{"compound": "Ge2As2Se5", "space_group": "P-3m1", "method": "r²SCAN", "ion-clamped dielectric constant (r²SCAN)": 42.78}
{"compound": "triclinic Mg₈Zn₃SnTe₁₂", "space_group": "P1, triclinic", "method": "r²SCAN", "ion-clamped dielectric constant (r²SCAN)": 6.19}
{"compound": "monoclinic Ag₂HgSiTeS₃", "space_group": "Cm, monoclinic", "method": "r²SCAN", "ion-clamped dielectric constant (r²SCAN)": 7.83}
{"compound": "monoclinic Ag₄TeO₅", "space_group": "C2/c, monoclinic", "method": "r²SCAN", "ion-clamped dielectric constant (r²SCAN)": 6.72}
{"compound": "pseudowollastonite-type strontium germanate", "method": "r²SCAN", "ion-clamped dielectric constant (r²SCAN)": 2.86}
{"compound": "inverse spinel magnesium gallate", "space_group": "Imma, orthorhombic", "method": "r²SCAN", "ion-clamped dielectric constant (r²SCAN)": 3.58}
{"compound": "tetragonal ErPaO₄", "space_group": "P4/mmm, tetragonal", "method": "r²SCAN", "ion-clamped dielectric constant (r²SCAN)": 4.99}
{"compound": "monoclinic Ga₃AsTeSe₂", "space_group": "Cm, monoclinic", "method": "r²SCAN", "ion-clamped dielectric constant (r²SCAN)": 8.96}
{"compound": "NiAs-type magnesium telluride", "space_group": "P6₃/mmc, hexagonal", "method": "r²SCAN", "ion-clamped dielectric constant (r²SCAN)": 7.60}
{"compound": "CuPt-type InGaP₂", "method": "r²SCAN", "ion-clamped dielectric constant (r²SCAN)": 9.71}
{"compound": "monoclinic AgZnGaSe₃", "space_group": "Cm, monoclinic", "method": "r²SCAN", "ion-clamped dielectric constant (r²SCAN)": 7.51}
{"compound": "monoclinic sodium strontium orthoborate", "space_group": "P2₁/c, monoclinic", "method": "r²SCAN", "ion-clamped dielectric constant (r²SCAN)": 2.80}
{"compound": "orthorhombic Pb₂MgO₃", "space_group": "Pnma, orthorhombic", "method": "r²SCAN", "ion-clamped dielectric constant (r²SCAN)": 5.41}
{"compound": "LiCd2GaTe4", "space_group": "I-4", "method": "r²SCAN", "ion-clamped dielectric constant (r²SCAN)": 7.15}
{"compound": "orthorhombic AgCd₂AlO₄", "space_group": "Pmn2₁, orthorhombic", "method": "r²SCAN", "ion-clamped dielectric constant (r²SCAN)": 4.51}
{"compound": "KErW2O8", "space_group": "C2/c", "method": "r²SCAN", "ion-clamped dielectric constant (r²SCAN)": 4.08}
{"compound": "monoclinic AgMgGaSe₃", "space_group": "Cm, monoclinic", "method": "r²SCAN", "ion-clamped dielectric constant (r²SCAN)": 6.31}
{"compound": "wurtzite GaN", "space_group": "P63mc", "method": "r²SCAN", "ion-clamped dielectric constant (r²SCAN)": 5.40, "lab value": "electronic permittivity = 5.5"}
{"compound": "cubic MgCd₃S₄", "space_group": "P4̄3m, cubic", "method": "r²SCAN", "ion-clamped dielectric constant (r²SCAN)": 4.94}
{"compound": "wurtzite-stannite copper cadmium germanium sulfide", "method": "r²SCAN", "ion-clamped dielectric constant (r²SCAN)": 7.85}
{"compound": "monoclinic Li₂HgSnSe₄", "space_group": "Pc, monoclinic", "method": "r²SCAN", "ion-clamped dielectric constant (r²SCAN)": 5.95}
{"compound": "monoclinic Sr₈Bi₁₁PO₃₈", "space_group": "P2, monoclinic", "method": "r²SCAN", "ion-clamped dielectric constant (r²SCAN)": 4.37}
{"compound": "monoclinic Ag₂HgGeTeS₃", "space_group": "Cm, monoclinic", "method": "r²SCAN", "ion-clamped dielectric constant (r²SCAN)": 9.04}
{"compound": "triclinic Zn₁₅SnSi₈O₃₂", "space_group": "P1, triclinic", "method": "r²SCAN", "ion-clamped dielectric constant (r²SCAN)": 3.19}